* aqueous conversion of [Cu(C5H7O2)(OH)(H2O)3] (octahedral, doublet, ligand bound by 2 carbonyl O) to [Cu(C5H7O2)(OH)(H2O)2] (square pyramidal, doublet, ligand bound by 2 carbonyl O), balanced by liquid water; ligand, in any protonation state: acetylacetonate: ωB97M-V/SMD//B3LYP-D4 with 12 explicit outer waters and a learned potential's vibrations (remark: not checked against measurements; unsure by about 10 kJ/mol) standard Gibbs energy change at 25 °C 3.0 kJ/mol
* the aqueous conversion of [NbO(C2H3O2)(OH)2(H2O)] (distorted octahedral, singlet, ligand bound by 2 carboxyl O) to [NbO(C2H3O2)(OH)2(H2O)2] (octahedral, singlet, ligand bound by 1 carboxyl O), balanced by liquid water; ligand, in any protonation state: acetate: LC-ωPBE-D3(BJ)/SMD//B3LYP-D4 with no outer waters (remark: not checked against measurements) standard Gibbs energy change at 25 °C 7.3 kJ/mol
* aqueous conversion of [InBr(H2O)5]²⁺ (octahedral, singlet) to [InBr(H2O)6]²⁺ (pentagonal bipyramidal, singlet), balanced by liquid water: LC-ωPBE-D3(BJ)/SMD//B3LYP-D4 with no outer waters (remark: not checked against measurements) standard Gibbs energy change at 25 °C 24.4 kJ/mol
* aqueous conversion of [Zn(C2H2N3)(H2O)5]⁺ (octahedral, singlet, ligand bound by 1 ring N) to [Zn(C2H2N3)(H2O)4]⁺ (trigonal bipyramidal, singlet, ligand bound by 1 ring N), balanced by liquid water; ligand, in any protonation state: 1,2,4-triazole: PBE0-D3(BJ)/SMD//B3LYP-D4 with no outer waters (remark: not checked against measurements) standard Gibbs energy change at 25 °C -5.8 kJ/mol
* aqueous conversion of [Ni(C3H4N2)(OH)(H2O)4]⁺ (octahedral, triplet, ligand bound by 1 ring N, protonated at ring N) to [Ni(C3H3N2)(H2O)5]⁺ (octahedral, triplet, ligand bound by 1 ring N), balanced by liquid water; ligand, in any protonation state: pyrazole: r2SCAN-D4/SMD//B3LYP-D4 with no outer waters (remark: not checked against measurements) standard Gibbs energy change at 25 °C -2.0 kJ/mol
* aqueous conversion of [SbF(OH)2(H2O)] (seesaw, singlet) to [SbF(OH)2] (trigonal pyramidal, singlet), balanced by liquid water: r2SCAN-D4/SMD//B3LYP-D4 with no outer waters (remark: not checked against measurements) standard Gibbs energy change at 25 °C -5.8 kJ/mol
* aqueous conversion of [Cu(C3H6NO2)(H2O)] (T-shaped, singlet, ligand bound by 1 amine N and 1 carboxyl O) to [Cu(C3H6NO2)(H2O)3] (tetrahedral, singlet, ligand bound by 1 amine N), balanced by liquid water; ligand, in any protonation state: β-alaninate: LC-ωPBE-D3(BJ)/SMD//B3LYP-D4 with no outer waters (remark: not checked against measurements) standard Gibbs energy change at 25 °C 26.4 kJ/mol
* aqueous conversion of [Cd(C2H8N2)(H2O)4]²⁺ (octahedral, singlet, ligand bound by 2 amine N) to [Cd(C2H8N2)(H2O)2]²⁺ (tetrahedral, singlet, ligand bound by 2 amine N), balanced by liquid water; ligand, in any protonation state: ethylenediamine: ωB97M-V/SMD//B3LYP-D4 with no outer waters (remark: not checked against measurements) standard Gibbs energy change at 25 °C 20.1 kJ/mol
* aqueous conversion of [Y(OH)2(H2O)5]⁺ (capped octahedral, singlet) to [Y(OH)2(H2O)4]⁺ (octahedral, singlet), balanced by liquid water: PBE0-D3(BJ)/SMD//B3LYP-D4 with no outer waters (remark: not checked against measurements) standard Gibbs energy change at 25 °C -0.3 kJ/mol
* aqueous conversion of [Ga(C2H8N2)2(H2O)2]³⁺ (octahedral, singlet, ligand bound by 4 amine N) to [Ga(C2H9N2)2(OH)2(H2O)]³⁺ (trigonal bipyramidal, singlet, ligand bound by 2 amine N, protonated at amine N ×2), balanced by liquid water; ligand, in any protonation state: ethylenediamine: r2SCAN-D4/SMD//B3LYP-D4 with no outer waters (remark: not checked against measurements) standard Gibbs energy change at 25 °C 21.9 kJ/mol
* aqueous conversion of [Hf(CH4N2O)(OH)4(H2O)] (octahedral, singlet, ligand bound by 1 carbonyl O) to [Hf(CH4N2O)(OH)4(H2O)2] (pentagonal bipyramidal, singlet, ligand bound by 1 carbonyl O), balanced by liquid water; ligand, in any protonation state: urea: ωB97M-V/SMD//B3LYP-D4 with no outer waters (remark: not checked against measurements) standard Gibbs energy change at 25 °C 36.0 kJ/mol
* aqueous conversion of [RuO3(OH)2]²⁻ (trigonal bipyramidal, triplet) to [RuO3(OH)2]²⁻ (trigonal bipyramidal, singlet): ωB97M-V/SMD//B3LYP-D4 with no outer waters (remark: not checked against measurements) standard Gibbs energy change at 25 °C 58.6 kJ/mol